Computed values

compound & system & functional & remark & initial-state Ga 1s binding-energy shift (relative to its element's mean in the defect-free film) [eV] & initial-state Ga 1s binding-energy shift (relative to the same atom without the defect) [eV] \\
\hline
amorphous InGaZnO4 & Ga atom (bonded to 5 O; to 4 O without the defect; 3.79 Å from the defect) at an O vacancy (charge +2; the missing O was bonded to 1 Ga and 2 Zn; nearest metals Zn at 2.0 Å, Zn at 2.0 Å, Ga at 2.6 Å, Ga at 2.9 Å and In at 3.7 Å) & r2SCAN meta-GGA & not checked against measurements; a learned potential made the glass; includes a lasting rearrangement of the glass; without the cell's charged background, about 0.2 eV higher per unit of positive charge; with the core hole its sign may differ & 0.03 & -0.14 \\
amorphous In-Ga-O with In:Ga = 1:5 & Ga atom (bonded to 4 O; to 5 O without the defect; 2.13 Å from the defect) at an O vacancy (charge 0; the missing O was bonded to 3 Ga; nearest metals Ga at 1.5 Å, Ga at 1.8 Å, Ga at 2.1 Å, Ga at 3.2 Å and Ga at 3.5 Å) & r2SCAN meta-GGA & not checked against measurements; a learned potential made the glass; with the core hole its sign may differ & 0.25 & 0.32 \\
Ga2O3 in the amorphous phase & Ga atom (bonded to 4 O and 1 H; to 5 O without the defect; 1.77 Å from the defect) at an O vacancy holding one H (charge +1; as H on metal; the missing O was bonded to 3 Ga; nearest metals Ga at 1.7 Å, Ga at 1.9 Å, Ga at 2.5 Å, Ga at 3.1 Å and Ga at 3.5 Å) & r2SCAN meta-GGA & not checked against measurements; a learned potential made the glass; without the cell's charged background, about 0.2 eV higher per unit of positive charge; with the core hole its sign may differ & 0.56 & 0.64 \\